Simulation summary

1. Ga$_3$Bi (P4mm): HSE06 (remark: doubtful) density of states N(E) averaged over approximately E$_F$ ± 0.4 eV 0.410 states/eV per atom
2. ScHf$_2$Pt$_9$ (P4/mmm), neutral vacant Hf site, 24 atoms per supercell: SOGGA density of states N(E) averaged over approximately E$_F$ ± 0.4 eV 0.633 states/eV per atom
3. VSnS$_2$Se$_2$ (P-3m1), Ga on the vanadium site, 1 in every 4 substituted: r2SCAN density of states N(E) averaged over approximately E$_F$ ± 0.4 eV 0.313 states/eV per atom, spin polarization near the Fermi level 71.97 %, net spin magnetic moment per cell 2.252 Bohr magnetons, largest on-site spin moment 1.220 Bohr magnetons
4. Cr$_3$GaC$_2$ (P6$_3$/mmc), neutral vacant C site, 48 atoms per supercell: PBEsol density of states N(E) averaged over approximately E$_F$ ± 0.4 eV 0.957 states/eV per atom, spin polarization near the Fermi level 8.57 %, net spin magnetic moment per cell 9.82 Bohr magnetons, largest on-site spin moment 0.825 Bohr magnetons
5. Ti$_2$WMoC$_3$ (P1): rev-vdW-DF2 density of states N(E) averaged over approximately E$_F$ ± 0.4 eV 0.367 states/eV per atom
6. LaMnRuP$_2$ (I-4m2): r2SCAN+SOC density of states N(E) averaged over approximately E$_F$ ± 0.4 eV 0.658 states/eV per atom
7. CoPd$_2$Ni$_5$ (C2/m): r2SCAN density of states N(E) averaged over approximately E$_F$ ± 0.4 eV 1.092 states/eV per atom, spin polarization near the Fermi level -70.96 %, largest on-site spin moment 2.062 Bohr magnetons
8. MgSc$_2$In (Fm-3m), neutral Mg-on-Sc antisite, 32 atoms per supercell: r2SCAN+D3(BJ)-ATM density of states N(E) averaged over approximately E$_F$ ± 0.4 eV 0.709 states/eV per atom